{"compound": "Cs2NaFeCl6 double perovskite", "space_group": "Fm-3m", "system": "(110) surface, 10.9 Å film", "method": "GGA-PBEsol", "total magnetic moment per atom [μB per atom]": 0.50}
{"compound": "Ga4Eu(100)", "space_group": "I4/mmm", "system": "4.3 Å film", "method": "HSE06", "total magnetic moment per atom [μB per atom]": 1.50}